Calculated properties

Compound  Space group  System  Functional  Remark  ΔE_overall per atom removed [eV]
bulk ZrF4 crystal  C2/c  etch reaction ZrF4(s) + H2O(g) → ZrF3(OH)(g) + HF(g)  HSE06-D3(BJ)//r²SCAN+rVV10  only r2SCAN+rVV10 has a lab check's verdict  2.76